| compound | case | theory | remark | lower limit of the common logarithm of the Ru(0001)-to-SiOCH uptake-rate ratio at 250 °C | lower limit of the common logarithm of the Ru(0001)-to-SiOCH uptake-rate ratio at 350 °C | upper limit of the log10 uptake-rate ratio Ru(0001)/SiOCH at 250 °C | upper limit of the log10 uptake-rate ratio Ru(0001)/SiOCH at 350 °C |
|---|---|---|---|---|---|---|---|
| bare Ru(0001) versus methylated amorphous SiO2 (a model of SiOCH), with 2.8 Si-CH3 and 1.4 OH per nm² | initial uptake of tricarbonyl(trimethylenemethane)ruthenium after the inhibitor 1-hexyne (100 Pa; a full layer wherever it stays), precursor at 10 Pa | transition-state theory on optB88-vdW//r2SCAN+rVV10 (no better than guessing on published processes) | r2SCAN+rVV10 missed its lab check on sticking probabilities; first steps on ideal surfaces, not a film's selectivity; one patch of a glass that a learned potential made; the limits are for a further step that takes 1 s or no time; the slab may have a lower form; this approach missed its lab check on selectivity; uptake on Ru(0001) may be too low; uptake on SiOCH may be too low | -68.5 | -57.6 | -66.8 | -54.1 |